Computed values

- S5 Sn4 (space group C2/m, monoclinic), (201) facet: r2SCAN meta-GGA surface energy 0.1 J/m2
- pyrophosphoryl fluoride (space group Cmcm, orthorhombic), (101) facet: r2SCAN+rVV10 surface energy 0.1 J/m2
- Br1 Cl2 Na3 (space group P-3m1, trigonal), (21-32) facet: r2SCAN meta-GGA surface energy 0.3 J/m2
- Li2 Mn1 S4 Si1 (space group I-4, tetragonal), (211) facet: r2SCAN meta-GGA surface energy 0.6 J/m2
- indium oxyfluoride (space group Fddd, orthorhombic), (011) facet: r2SCAN meta-GGA surface energy 0.9 J/m2
- Fe4 Mn1 (space group Fmmm, orthorhombic), (012) facet: r2SCAN meta-GGA surface energy 2.2 J/m2
- HfVW (space group Imma), (110) surface: r2SCAN meta-GGA surface energy 2.8 J/m2
- ordered Sn0.75Ge0.25 (space group P-4m2, tetragonal), (111) facet: r2SCAN meta-GGA surface energy 0.7 J/m2
- epsilon carbide (Fe3C), (10-10) facet: r2SCAN meta-GGA surface energy 2.4 J/m2
- TlSe-type TlInS2 (space group I4/mcm), (100) surface: r2SCAN+rVV10 surface energy 0.3 J/m2
- Fe5 Ge2 (space group R-3m, rhombohedral), (11-26) facet: r2SCAN+rVV10 surface energy 2.0 J/m2
- C2H7B7P2ICl (space group P2_1/c, monoclinic), (10-2) facet: r2SCAN meta-GGA surface energy 0.0 J/m2
- Mg3 Mn1 Ni3 O8 (space group R-3m, rhombohedral), (01-12) facet: r2SCAN+U surface energy 1.2 J/m2
- Ag1 Bi1 Ca1 (space group P6_3mc, hexagonal), (10-13) facet: r2SCAN meta-GGA surface energy 0.7 J/m2
- strontium copper tellurate (space group I4/m, tetragonal), (101) facet: r2SCAN meta-GGA (remark: perhaps lowered by a distortion) surface energy 1.3 J/m2
- La2 Sr1 Te4 (space group I-42d, tetragonal), (213) facet: r2SCAN meta-GGA surface energy 0.5 J/m2
- Co1 Hf1 Si1 (space group Pnma, orthorhombic), (201) facet: r2SCAN meta-GGA surface energy 2.4 J/m2
- Na1 Nb6 Se8 (space group P-3, trigonal), (14-50) facet: r2SCAN meta-GGA (remark: perhaps lowered by a distortion) surface energy 0.8 J/m2
- Ba1 Lu2 S4 (space group Pnma, orthorhombic), (101) facet: r2SCAN meta-GGA surface energy 0.8 J/m2
- TiRhAs (space group Pnma), (101) surface: r2SCAN meta-GGA surface energy 1.8 J/m2
- scheelite hafnium germanate, (105) facet: r2SCAN+rVV10 surface energy 1.8 J/m2
- ZrCr2 (space group Cmcm), (023) surface: r2SCAN meta-GGA surface energy 2.0 J/m2
- B2 Mn2 Sc1 (space group I4/mmm, tetragonal), (116) facet: r2SCAN meta-GGA surface energy 2.6 J/m2
- YPtCu (space group Pnma), (210) surface: r2SCAN meta-GGA surface energy 1.2 J/m2
- B2 Ca1 Rh3 (space group P6/mmm, hexagonal), (21-30) facet: r2SCAN meta-GGA surface energy 2.1 J/m2
- Ba1 Pd2 Sb2 (space group P4/nmm, tetragonal), (111) facet: r2SCAN meta-GGA surface energy 0.7 J/m2
- Ba1 K1 P1 (space group P-62m, hexagonal), (11-21) facet: r2SCAN meta-GGA (remark: may be polar) surface energy 0.4 J/m2
- α-zinc diphosphide, (001) facet: r2SCAN meta-GGA surface energy 0.6 J/m2
- thortveitite-type indium disilicate, (110) facet: r2SCAN meta-GGA surface energy 1.0 J/m2
- Al5 Mn1 (space group C2/m, monoclinic), (010) facet: r2SCAN meta-GGA surface energy 1.1 J/m2
- B10 F12 (space group I4_1/a, tetragonal), (102) facet: r2SCAN+rVV10 surface energy 0.1 J/m2
- Sc5 Se2 (space group C2/c, monoclinic), (311) facet: r2SCAN meta-GGA surface energy 1.1 J/m2